Computed values

B4P3As in No. 156, neutral antisite P on the B sublattice (site 1 of 4), 32-atom simulation cell / DFT (r2SCAN) / average outward relaxation of the first-neighbor shell around the defect: 0.212 Å / maximum atomic displacement in the host lattice: 0.244 Å